According to SCAN, HfGeSi₄N₈ in #6 (remark: doubtful: it includes the strain energy of another functional's geometry) has an energy of mixing from GeSi2N4 and HfSi2N4 in the P21/m structure of 30.70 meV/atom.